First-principles data

La$_{3}$CBi (010) in Pnma, no. 62 was studied in r2SCAN, where its work function equals 2.75 eV.